Simulation summary

## RhRuSnTi [F-43m]
PET-MAD-S 1.6 (machine-learned potential) results
remark: without LO-TO splitting
highest zone-center phonon: 226 cm-1

## L12 Ag3In, +0.5% uniaxial strain along [111]
PET-OMAD-S (machine-learned potential) results
remark: without LO-TO splitting
highest zone-center phonon: 157 cm-1

## Nb2O9Pb3Sr [P-3m1], on the lattice of Ba3SrNb2O9
hybrid DFT (HSE06) results
remark: without LO-TO splitting
highest zone-center phonon: 886 cm-1

## HfTe6Ti2 [P-31m]
rVV10 results
remark: without LO-TO splitting
highest zone-center phonon: 230 cm-1

## SSbSc2 [R3m]
DFT-PBEsol results
remark: without LO-TO splitting
highest zone-center phonon: 275 cm-1

## BO3SbSr3 [P63/mmc]
DFT-PBEsol results
remark: without LO-TO splitting
highest zone-center phonon: 1219 cm-1

## GaB2NAs2 [P3m1]
DFT (r2SCAN) results
remark: without LO-TO splitting
highest zone-center phonon: 898 cm-1

## AlCuSnTe4 [I-4]
DFT-PBEsol results
remark: without LO-TO splitting
highest zone-center phonon: 301 cm-1

## W7Ir [C2/m]
SevenNet-0 (machine-learned potential) results
remark: without LO-TO splitting
highest zone-center phonon: 150 cm-1

## AuCaCu2Y2 [I4mm]
MACE-MPA-0 (machine-learned potential) results
remark: without LO-TO splitting
highest zone-center phonon: 178 cm-1

## FTeY [P63mc]
PBEsol+D3(BJ) results
remark: without LO-TO splitting
highest zone-center phonon: 290 cm-1

## ZnIn2SiN4 [I-42m], on the lattice of ZnIn2GeN4
SOGGA results
remark: without LO-TO splitting
highest zone-center phonon: 725 cm-1

## S2SnSr [R-3m], on the lattice of SrPbS2
PET-OMat-S (machine-learned potential) results
remark: without LO-TO splitting
highest zone-center phonon: 222 cm-1

## CoIrV [P63/mmc], -0.75% biaxial strain in the (0001) plane
DFT-PBEsol results
remark: without LO-TO splitting
highest zone-center phonon: 318 cm-1

## Br3CaIK2 [Cm], +3% uniaxial strain along [010]
DFT (r2SCAN) results
remark: without LO-TO splitting
highest zone-center phonon: 201 cm-1

## MoTa4Ti [C2/m], +1.5% uniaxial strain along [100]
EAM (force field) results
remark: without LO-TO splitting
highest zone-center phonon: 239 cm-1